r2SCAN predicts that Ca12Au6Al (Im-3) has a minimum Au–Au interatomic distance of 2.79 Å, a closest Ca–Au contact distance of 2.88 Å and a closest Ca–Al contact distance of 3.60 Å.
r2SCAN predicts that SrCa4Ag2 (P21/m) has a closest Ca–Ag contact distance of 3.07 Å and a closest Sr–Ag contact distance of 3.32 Å.
r2SCAN predicts that Li4PaPu3S8 (R-3m) has a closest Li–S contact distance of 2.75 Å, a closest Pa–S contact distance of 2.75 Å and a closest Pu–S contact distance of 2.80 Å.
r2SCAN gives Nb3Mn7FeIn (P3m1) a closest Mn–Fe contact distance of 2.42 Å, a minimum Mn–Mn interatomic distance of 2.43 Å, a closest Nb–Mn contact distance of 2.85 Å, a minimum Nb–Nb interatomic distance of 2.85 Å and a closest Mn–In contact distance of 2.91 Å.
r2SCAN predicts that Ir4AlB3 (Pmmm) has a closest Ir–B contact distance of 2.11 Å and a closest Ir–Al contact distance of 2.71 Å.
r2SCAN predicts that Tb4GaSbS9 (Aea2) has a closest Ga–S contact distance of 2.27 Å, a closest Sb–S contact distance of 2.45 Å and a closest Tb–S contact distance of 2.69 Å.
r2SCAN gives Y4ZrRh5 (P4/mmm) a closest Zr–Rh contact distance of 2.82 Å and a closest Y–Rh contact distance of 2.93 Å.
r2SCAN gives Zn2SiO4 (zinc orthosilicate) (I-42m) a closest Si–O contact distance of 1.63 Å and a closest Zn–O contact distance of 1.97 Å.
r2SCAN gives Na7Al3O8 (P-1) a closest Al–O contact distance of 1.74 Å and a closest Na–O contact distance of 2.23 Å.
r2SCAN+rVV10 gives CuC3N3H4Cl (P-1) a closest C–H contact distance of 1.08 Å, a closest C–N contact distance of 1.31 Å, a closest Cu–N contact distance of 1.96 Å and a closest Cu–Cl contact distance of 2.36 Å.
r2SCAN+rVV10 gives Cs2TiPo3 (Cmcm) a closest Ti–Po contact distance of 2.67 Å and a closest Cs–Po contact distance of 3.85 Å.
r2SCAN+rVV10 gives C14H7NaO8 (P-1) a closest H–O contact distance of 0.97 Å, a closest H–C contact distance of 1.08 Å, a closest C–O contact distance of 1.20 Å, a minimum C–C interatomic distance of 1.38 Å and a closest Na–O contact distance of 2.29 Å.